Simulation summary

compound  space group  functional  result
ZnTc2W3Hf2  P4/mmm  r2SCAN meta-GGA  net magnetization 0.0 Bohr magnetons per atom
KCaGd2Y3O5Cl6  Cm  r2SCAN meta-GGA  ρ_calc 3.80 g/cm³; energy of cohesion 5.60 eV per atom